Computed values

r2SCAN predicts that the Hᵢ-Cl_O complex in monoclinic ZrO₂ in P2₁/c, No. 14 (charge 0, at a 3-fold site of O, C1 symmetry, local vibrational mode: the 2nd highest of 3) has a KE(defect H)/KE(mode) of 0.95.
detailed balance with unit sticking on optB88-vdW//rev-vdW-DF2 predicts that Si₃H₈ on Si-terminated NiSi₂(111) (remark: the same calculation in rev-vdW-DF2 missed its lab check on binding energies) has a lg(k_des/s⁻¹) at T = 200 °C of 10.3, a lg(k_des/s⁻¹) at T = 300 °C of 11.3 and a lg(k_des/s⁻¹) at T = 400 °C of 12.0.
binary-encounter-Bethe (BEB) theory on Hartree-Fock orbitals with an ωB97M-V threshold predicts that gaseous AcOEt (name: ethyl acetate) has a peak electron-impact total ionization cross section (TICS) of 12.1 Å².
HSE06 predicts that the P_Si-P_Si complex in beta-Si₃N₄ (charge +1, spin 1/2, about C1 symmetry, nucleus: Si with 4 N at 1.72 to 1.76 Å, 3.02 Å from the atom with the most spin) (remark: this charge is never the stable one) has a net unpaired spin inside the atomic Voronoi polyhedron of 0.008 electrons, an atomic s spin population ρ_s (PAW sphere) of 0.002 electrons, a spin-up minus spin-down p occupation in the atom's PAW sphere of 0.003 electrons and an integrated d spin density inside the atomic PAW sphere of 0.001 electrons.
rev-vdW-DF2 gives the oxygen atom adsorbed on the (101̄0) surface of ruthenium (O at its most stable site, 1.4 atoms/nm²) (remark: this method missed its lab check on pure metals) an oxygen chemisorption energy (gas reference: H₂O minus H₂, exothermic negative) of -0.48 eV.
RPBE//rev-vdW-DF2 gives the Cl adatom on Si-terminated TiSi(210) (lattice parameters b < c < a) (remark: the same calculation in rev-vdW-DF2 missed its lab check on binding energies) a G_ads (harmonic), 10 Pa, 200 °C of -2.35 eV, a G_ads (harmonic), 10 Pa, 300 °C of -2.15 eV and a G_ads (harmonic), 10 Pa, 400 °C of -1.95 eV.
PBEsol + Boltzmann transport with a constant mean free path gives TaNiGe in Pnma, No. 62 (r²SCAN meta-GGA geometry, axes labelled c, a, b from longest to shortest) (remark: not checked against measurements) a three-axis average of the transverse orbital MR at a field-mean free path product of 100 T nm of 1.5 %, a three-axis average of the transverse orbital MR at a field-mean free path product of 1000 T nm of 37 %, a longitudinal Lorentz-force magnetoresistance Δρ/ρ_0 (three-axis mean, B × mean free path = 100 T nm) of 0.84 % and a longitudinal Lorentz-force magnetoresistance Δρ/ρ_0 (three-axis mean, B × mean free path = 1000 T nm) of 20 %.
r2SCAN gives an O atom (bonded to 1 In, 1 Ga and 2 Zn at 1.87 to 2.20 Å) in InGaZnO₄ (amorphous, quench rate = 3 K/ps) (pristine structure from quench run 7) (remark: such values missed their lab check; a learned potential made the glass) an oxygen-17 quadrupolar coupling C_Q of -2.88 MHz and an asymmetry parameter η of the electric field gradient tensor of 0.88.